Computed values

silicon (100) surface in the 2×1 reconstruction with one hydrogen atom bonded to each dimer atom, Si atom (in C8H11O2Si; bonded to 2 O and C, and to Si of the surface) of the adsorbed product of the step Si-H* + SiPh(OMe)3 → Si-SiPh(OMe)2* + MeOH, coverage 0.85 per nm² by r²SCAN on r²SCAN+rVV10 geometries (remark: the product may have lower forms) → ground-state partial charge on Si from Bader analysis 2.36 e, net Bader charge of the core-ionized silicon atom, core-hole charge included 1.74 e, screening electrons gained by the adsorbate with the core hole (Bader count, which overstates charge transfer) 0.82
beta-trisilicon tetranitride, complex formed by oxygen substituting for nitrogen and germanium substituting for silicon (ON–GeSi), charge -1, on the N site with 3 Si at 1.73 Å, atom: Si with 1 O at 1.63 Å and 3 N at 1.73 to 1.74 Å, 1.6 Å from the defect by r²SCAN → ground-state q_Bader(Si) 3.15 e, change in Si Bader charge relative to the perfect crystal 0.04 e
4H-SiC (space group P63mc), O on C's site next to O on C's site, 4H polytype, charge +2, on the C site with 4 Si at 1.88 to 1.90 Å, atom: Si with 1 O at 1.80 Å, 2 C at 1.86 Å and 1 Si at 2.37 Å, 1.8 Å from the defect by r²SCAN → ground-state q_Bader(Si) 2.02 e, change in Si Bader charge relative to the perfect crystal -0.72 e
low quartz (silicon(IV) oxide), complex formed by fluorine substituting for oxygen and carbon substituting for silicon (FO–CSi), charge +1 by r²SCAN → Bader atomic charge at a single Si site (distance to defect centre: 3.3 Å) 3.23 e, Bader atomic charge at a single O site (distance to defect centre: 3.5 Å) -1.61 e, Bader atomic charge at a single O site (distance to defect centre: 3.6 Å) -1.61 e, Bader atomic charge at a single O site (distance to defect centre: 3.8 Å) -1.61 e, Bader atomic charge at a single O site (distance to defect centre: 4.0 Å) -1.61 e, q_Bader(O) averaged over 2 atoms 4.2 Å from the defect center -1.62 e
bare Mo(110), Si atom (in SiH2; bonded to 2 H, and to 4 Mo of the surface) of the adsorbed product of the step SiH3* → SiH2* + H* (earlier: SiH4 dissociates at its bond to H), coverage 0.89 per nm² by r²SCAN on r²SCAN+rVV10 geometries (remark: the product may have lower forms) → ground-state partial charge on Si from Bader analysis 0.72 e, net Bader charge of the core-ionized silicon atom, core-hole charge included -0.10 e, screening electrons gained by the adsorbate with the core hole (Bader count, which overstates charge transfer) 1.20
amorphous SiO₂ sandwiched between TaN(001) electrodes with 4.0 additional O atoms/nm², Si atom (bonded to 4 O at 1.60 to 1.63 Å; 5.4 Å into the amorphous SiO2 from the electrode's outer plane) in a stack by r²SCAN (remark: one small model of the interface) → Bader partial charge q of silicon (ground state) 3.35 e, electron gain Δn at the core-hole site (bands within ~1 eV of E_F) 0.00
bare Ru(0001) surface, Si atom (bonded to N and 3 C) of intact adsorbed SiMe3(NMe2), coverage 0.99 per nm² by r²SCAN on r²SCAN+rVV10 geometries (remark: the hole is probably overscreened in this small cell) → net Bader charge of the core-ionized silicon atom, core-hole charge included 2.05 e, screening electrons gained by the adsorbate with the core hole (Bader count, which overstates charge transfer) 0.43
clean NiSi(010) (Pnma setting, b the shortest axis), surface Si atom (bonded to 4 Ni and Si, and to Al of the adsorbate; 0.1 Å above the adsorbate-free surface's top heavy atom; one of 2 alike) beside reacted AlMeCl2 (split into AlCl2 (on Ni and Si) and CH3 (on Si)), coverage 0.89 per nm² by r²SCAN on r²SCAN+rVV10 geometries (remark: the thin slab distorts; the surface is metastable, as it has a lower form; other products may be lower) → ground-state partial charge on Si from Bader analysis -0.21 e, net Bader charge of the core-ionized silicon atom, core-hole charge included -0.85 e
CoSi₂(111) (bare, Si-Co-Si termination), surface Si atom (bonded to 2 Co and 2 Si, and to N of the adsorbate; level with the adsorbate-free surface's top heavy atom; one of 2 alike) beside intact adsorbed NH, coverage 0.91 per nm² by r²SCAN on r²SCAN+rVV10 geometries (remark: a bond of the surface opens) → ground-state partial charge on Si from Bader analysis 0.64 e, net Bader charge of the core-ionized silicon atom, core-hole charge included -0.14 e
adsorbate-free (100) surface of Si₀.₅Ge₀.₅ with p(2×2)-ordered tilted dimers, surface Si atom (bonded to 3 Ge, and to Cl of the adsorbate; 0.5 Å below the adsorbate-free surface's top heavy atom) beside reacted HCl (split into Cl (on Si) and H (on Ge)), coverage 0.82 per nm² by r²SCAN on r²SCAN+rVV10 geometries (remark: one random arrangement of the alloy; other products may be lower) → ground-state partial charge on Si from Bader analysis 0.93 e, net Bader charge of the core-ionized silicon atom, core-hole charge included 0.12 e
amorphous InGaZnO₄ bearing 6.9 OH groups per square nanometer, Si atom (in C3H9Si; bonded to 3 C, and to O of the surface) of reacted SiMe3Cl (split into C3H9Si (on O) and Cl (on In)), coverage 0.86 per nm² by r²SCAN on r²SCAN+rVV10 geometries (remark: one small patch, and a learned potential made the glass; the surface is metastable, as it has a lower form; other products may be lower) → ground-state partial charge on Si from Bader analysis 2.88 e, net Bader charge of the core-ionized silicon atom, core-hole charge included 2.18 e, screening electrons gained by the adsorbate with the core hole (Bader count, which overstates charge transfer) 0.22
amorphous Al₂O₃ bearing 7.2 OH groups per square nanometer, Si atom (bonded to O and 3 C) of intact adsorbed SiMe3(OMe), coverage 0.90 per nm² by r²SCAN on r²SCAN+rVV10 geometries (remark: one small patch, and a learned potential made the glass; the surface is metastable, as it has a lower form) → ground-state partial charge on Si from Bader analysis 2.89 e, net Bader charge of the core-ionized silicon atom, core-hole charge included 2.10 e, screening electrons gained by the adsorbate with the core hole (Bader count, which overstates charge transfer) 0.08
clean C54-TiSi₂(001), surface Si atom (bonded to 2 Si and 3 Ti, and to N of the adsorbate; 0.1 Å above the adsorbate-free surface's top heavy atom) beside intact adsorbed NH2, coverage 0.64 per nm² by r²SCAN on r²SCAN+rVV10 geometries (remark: the thin slab distorts; the surface is metastable, as it has a lower form) → ground-state partial charge on Si from Bader analysis 0.15 e, net Bader charge of the core-ionized silicon atom, core-hole charge included -0.37 e
hydroxylated (1̄11) surface of monoclinic HfO₂ with 2.3 terminal and 2.3 bridging OH groups per nm², Si atom (in ClSi; bonded to Cl, and to 2 O of the surface) of reacted SiCl2 (split into ClSi (on Hf and O) and Cl (on Hf)), coverage 0.76 per nm² by r²SCAN on r²SCAN+rVV10 geometries (remark: other products may be lower) → ground-state partial charge on Si from Bader analysis 1.68 e, net Bader charge of the core-ionized silicon atom, core-hole charge included 1.79 e, screening electrons gained by the adsorbate with the core hole (Bader count, which overstates charge transfer) 0.54
gaseous dichlorosilane (SiH2Cl2), Si atom (bonded to 2 H and 2 Cl), isolated molecule by r²SCAN on r²SCAN+rVV10 geometries → ground-state partial charge on Si from Bader analysis 2.77 e, net Bader charge of the core-ionized silicon atom, core-hole charge included 2.06 e
bare Rh(111) surface, Si atom (bonded to 4 C) of intact adsorbed SiMe4, coverage 1.01 per nm² by r²SCAN on r²SCAN+rVV10 geometries → ground-state partial charge on Si from Bader analysis 2.79 e